Q: What does RPBE//r2SCAN+rVV10 give for the reaction F* + H* → HF(g) (recombinative desorption) at neighbouring atoms of two dimers in one row (Si-F and Si-H) on otherwise unpassivated Si(001)-(2×1) (2.36 nm² cell) (remark: r2SCAN+rVV10 missed its lab check on barriers)?
A: The activation energy is 2.52 eV, the ΔE‡_rev (adsorbed products) is 0.17 eV and the energetic span of the reaction path, desorption included (largest rise from any state to a later one) is 2.52 eV.